compound, symmetry, system, functional, "least vertical distance from the electrons' band to the next, near its edge, in HSE06 [eV]", "least vertical distance from the electrons' band to the next, near its edge, in HSE06, up to 5 eV [eV]"
WMoS4, P-6m2, carriers: electrons, HSE06 hybrid DFT, 0.38, 0.38